## α-cristobalite SiO2(101) with 4.9 single silanols per nm², reaction O-Co(iPr-amd)* + NH3 → O-Co(NH2)* + HiPr-amd (co-reactant's ligand exchange; following O-H* + Co(iPr-amd)2 → O-Co(iPr-amd)* + HiPr-amd; the grafted Co is bonded to one O and one OH of the surface; iPr-amd = N,N'-diisopropylacetamidinato), 1.63 nm² cell
rev-vdW-DF2//r²SCAN+rVV10 results
remark: r2SCAN+rVV10 missed its lab check on barriers; a barrierless path may exist; the reference surface isn't in its lowest form; the reference surface relaxed to a lower form
Ea from the adsorbed state: 0.71 eV
ETS relative to separated reactants: -0.27 eV
reverse activation barrier measured from the adsorbed final state: 0.29 eV
energetic span of the reaction path, desorption included (largest rise from any state to a later one): 1.88 eV

## Si(100)-(2×1), with one H on each dimer atom, reaction Si-H* + Sb(OEt)3 → Si-Sb(OEt)2* + EtOH (ligand exchange on a hydrogen-ended surface), 1.18 nm² cell
rev-vdW-DF2//r²SCAN+rVV10 results
remark: not checked against measurements
Ea from the adsorbed state: 0.80 eV
ETS relative to separated reactants: 0.26 eV
reverse activation barrier measured from the adsorbed final state: 0.17 eV

## β-Si3N4(0001) with respective NH2 and NH surface densities of 6.0 and 6.0 nm⁻², reaction N-Zr(C5H5)(NH2)2* + NH3 → N-Zr(NH2)3* + CpH (co-reactant's ligand exchange; following N-H* + ZrCp(NMe2)3 → N-Zr(C5H5)(NMe2)2* + HNMe2 and then N-Zr(C5H5)(NMe2)2* + NH3 → N-Zr(C5H5)(NH2)(NMe2)* + HNMe2 and then N-Zr(C5H5)(NH2)(NMe2)* + NH3 → N-Zr(C5H5)(NH2)2* + HNMe2; the grafted Zr is bonded to one NH of the surface), 1.50 nm² cell
HSE06-D3(BJ)//r²SCAN+rVV10 with a ωB97M-V cluster correction results
remark: r2SCAN+rVV10 missed its lab check on barriers; a higher saddle may lie on the way
activation energy Ea measured from the adsorbed state: 2.26 eV
TS energy relative to isolated reactants: 1.52 eV
E(TS) − E(adsorbed products): 0.65 eV

## chlorinated α-Al2O3(0001) (5.1 nm⁻² terminal Cl, 5.1 nm⁻² μ-OH), reaction O-H* + SiH2(NEt2)2 → O-SiH2(NEt2)* + HNEt2 (first ligand exchange), 1.37 nm² cell
RPBE//r²SCAN+rVV10 results
remark: r2SCAN+rVV10 missed its lab check on barriers
Ea,fwd, largest local-minimum-to-saddle rise: 3.74 eV
ETS relative to separated reactants: 3.19 eV
reverse activation barrier, largest minimum-to-saddle rise: 3.95 eV

## Si0.5Ge0.5(100)-(2×1), with one H on each dimer atom, etch step H2O2(g) → H2O (near the surface, with no covalent bond to it) + O (on the site's own Ge and its neighbour Si), with the surface's Ge-Si (the named bond) parted (the first reaction of H2O2 near the Ge-Si dimer bond of (*Si)2(*SiH)GeH), near the site: one Si atom starts bonded to H at 1.49, Ge at 2.38, Ge at 2.39, Ge at 2.44 Å, 1.22 nm² cell
r²SCAN+rVV10 results
remark: this method missed its lab check on barriers; another bond may react more easily; one random arrangement of the alloy
Ea from the adsorbed state: 0.68 eV
transition state energy with respect to the separated reactants: 0.42 eV
reverse reaction barrier: 5.16 eV
overall barrier (largest rise from any state to a later one): 0.68 eV

## Ge(110) with a single hydrogen atom chemisorbed on each first-layer germanium atom, etch step (*Ge)(*GeH)2Ge(CH3) + HCl(g) → (*Ge)(*GeH)GeCl(CH3) + *GeH2 (HCl breaking the Ge-Ge chain bond), 1.36 nm² cell
r²SCAN+rVV10 results
remark: this method missed its lab check on barriers; a lower path may exist
Ea (from the adsorbed state): 1.79 eV
TS energy relative to isolated reactants: 1.64 eV
Ea,rev: 0.34 eV
overall energy barrier (largest rise from any state to a later one): 1.79 eV